DFT results

## LiCuThSe3 (Cmcm)
r²SCAN results
theoretical VBM–CBM gap: 1.68 eV

## monoclinic La-Zn-Sn compound La₃ZnSn₃ (#12)
r²SCAN results
theoretical band gap with SOC: 0.00 eV

## orthorhombic Ba-Ir-Al compound Ba₂Ir₃Al₉ (#63)
r²SCAN results
volume: 18.6 Å3/atom

## tetragonal potassium sodium manganese sulfide KNa₂MnS₄ (#121)
r2SCAN+rVV10 results
E_f: -0.99 eV per atom

## rhombohedral rubidium gold fluoride RbAuF₆ (#166)
r²SCAN results
shortest Au–F distance: 1.91 Å
shortest Rb–F distance: 2.96 Å

## orthorhombic barium copper oxide BaCu₂O₃ (#65)
r²SCAN results
electron m* (∥ b): 1.2 m_e
a-axis electron effective mass: 2.1 m_e
electron m* (∥ c): 13 m_e

## orthorhombic Sr₃Te₂Se (#71)
r2SCAN+rVV10 results
conduction-band effective mass: 0.38 m_e

## Sc2SbP (P63/mmc)
HSE results
theoretical band gap with SOC: 0.00 eV

## rhombohedral Y₆Se₃S₂ (#166)
r2SCAN+rVV10 results
ω_p: 2.47 eV
root mean square (RMS) electron velocity on the Fermi surface: 3.56 ×10⁵ m/s
electrical resistivity times electron MFP: 32.2 ×10⁻¹⁶ Ω m²
smallest intraband plasma frequency: 1.74 eV
ω_p,max: 2.77 eV
resistivity–mean free path product along the best axis: 26.6 ×10⁻¹⁶ Ω m²

## Ho10Mn13C18 (I-43m)
r²SCAN results
G-modulus: 102 GPa
E-modulus: 248 GPa
Poisson's coefficient ν: 0.22
ρ_calc: 8.30 g cm⁻³
K: 148 GPa
universal anisotropy: 0.15

## Rb2PdWS4 (Fddd)
r2SCAN+rVV10 results
valence-band separation E_v1 − E_v2: 0.23 eV

## tetragonal Zr-Au-In compound Zr₂AuIn (#139)
r²SCAN results
absolute value of the spin moment μ_S at the Zr site (SOC included): 0.28 Bohr magnetons